Calculated properties

GdCr2Al20 (space group Fd-3m)
functional: r2SCAN meta-GGA
average QTAIM atomic volume of Gd: 17.8 Å3
average QTAIM atomic volume of Cr: 19.0 Å3
average QTAIM atomic volume of Al: 15.7 Å3